DFT results

rev-vdW-DF2 gives Cl atom transfer from adsorbed SiBr2Cl2 to the Si-terminated (112) surface of tetragonal MoSi2, leaving SiBr2Cl* a transition-state Si–Cl bond length for the bond being broken of 2.37 angstrom, a magnitude of the imaginary vibrational wavenumber at the saddle point, slab kept rigid of 183 cm⁻¹, a Bader charge on the adsorbate in the transition state (net) of -0.53 e and a zero-point vibrational energy correction to the forward reaction barrier of -0.05 eV.
rev-vdW-DF2 gives the elementary step SiH2Cl* + * → SiH2* + Cl* on Mo3Si(110) with Si termination a transition-state Si–Cl bond length for the bond being broken of 2.54 angstrom, a magnitude of the imaginary vibrational wavenumber at the saddle point, slab kept rigid of 53 cm⁻¹, a Bader charge on the adsorbate in the transition state (net) of -0.64 e and a zero-point vibrational energy correction to the forward reaction barrier of -0.02 eV.